DFT results

Within MACE-MPA-0 (machine-learned potential), a (100)-oriented surface of intermetallic Co3Pt4Ni (space group I4/mmm) (9.4 Å film) is found to have a surface energy per unit area of 2.08 J m-2.
A (100)-oriented surface of NaFe2Sb2 (sodium iron antimonide) (space group I4/mmm) (3.5 Å film) was studied in LDA (remark: doubtful: it includes the strain energy of another functional's geometry), where its surface energy per unit area equals 0.92 J m-2.
Within optPBE-vdW, the (001) surface of In2Te (space group C2/m) (18.5 Å film) (remark: doubtful: it includes the strain energy of another functional's geometry) is found to have a surface energy per unit area of 0.11 J m-2.
Within r²SCAN, a (010)-oriented surface of TlTaSe3 (thallium tantalum selenide) (space group Pnma) (7.2 Å film) is found to have a surface energy per unit area of 0.18 J m-2.
Within HSE, a (110)-oriented surface of intermetallic Au3Cu2 (space group I4/mmm) (8.0 Å film) (remark: doubtful: it includes the strain energy of another functional's geometry) is found to have a surface energy per unit area of 1.11 J m-2. In experiments on Cu0.4Au0.6 (alloy), the mean surface energy is 0.91 J/m² (1123 K).
Within PET-MAD-S 1.6 (machine-learned potential), a (110)-oriented surface of YMoN3 (yttrium molybdenum nitride) (space group P21/m) (6.0 Å film) is found to have a surface energy per unit area of 0.96 J m-2.
A (100)-oriented surface of intermetallic WPtCu (space group P4/nmm) (4.1 Å film) was studied in r²SCAN, where its surface energy per unit area equals 2.53 J m-2.
Within r²SCAN, a (0001)-oriented surface of intermetallic PdAu8Zn6 (space group R-3) (10.6 Å film) is found to have a surface energy per unit area of 0.81 J m-2.
Within HSE, a (100)-oriented surface of intermetallic TaNbSn (space group I4mm) (3.5 Å film) (remark: doubtful: it includes the strain energy of another functional's geometry) is found to have a surface energy per unit area of 2.15 J m-2.
A (11-20)-oriented surface of intermetallic TaMo6 (space group R-3) (17.6 Å film) was studied in r2SCAN+SOC (remark: doubtful: it includes the strain energy of another functional's geometry), where its surface energy per unit area equals 3.29 J m-2.
Within GGA-PBEsol, the (100) surface of Cd4AsSe2I (space group I-42m) (9.3 Å film) is found to have a surface energy per unit area of 0.39 J m-2.
The (001) surface of Ca3Pt4Ga2 (space group C2/m) (16.9 Å film) was studied in SevenNet-l3i5 (machine-learned potential), where its surface energy per unit area equals 0.76 J m-2.
A (11-20)-oriented surface of intermetallic TiNbNi2Zn2 (space group P-3m1) (8.5 Å film) was studied in N12 (remark: doubtful: it includes the strain energy of another functional's geometry), where its surface energy per unit area equals 2.26 J m-2.
A (10-10)-oriented surface of Ga3As2Sb (space group P31m) (12.3 Å film) was studied in PET-MAD-S 1.6 (machine-learned potential), where its surface energy per unit area equals 0.51 J m-2.
A (100)-oriented surface of intermetallic IrRh2Co4 (space group C2/m) (8.5 Å film) was studied in HSE12s (remark: doubtful: it includes the strain energy of another functional's geometry), where its surface energy per unit area equals 1.82 J m-2.
A (100)-oriented surface of Hf3NiGe2 (hafnium nickel germanide) (space group Pnma) (5.3 Å film) was studied in HSE (remark: doubtful: it includes the strain energy of another functional's geometry), where its surface energy per unit area equals 2.00 J m-2.